First-principles data

BN (Fmm2) by non-SCC DFTB+LJ (tight binding) (remark: doubtful: it includes the strain energy of another functional's geometry) => relative energy E_rel (reference: P63/mmc structure) 3.21 meV per atom